Computed values

* ZrTiInN (P6₃mc, hexagonal): DFT-r2SCAN magnetic moment 0.00 μB/atom
* BiAlO2 (P63/mmc): DFT-r2SCAN crystal density 8.17 g/cm^3, energy relative to the most stable decomposition products 339 meV per atom, cohesive energy E_c 4.90 eV per atom, DOS(E_F) 0.13 per eV per atom
* SnNbS₂(0001) surface (P6₃/mmc, hexagonal): DFT-r2SCAN r2SCAN E_ads(H₂O, molecular) -0.06 eV
* Cr2TiO5 (C2/c): DFT-HSE06 magnetic moment 0.00 μB/atom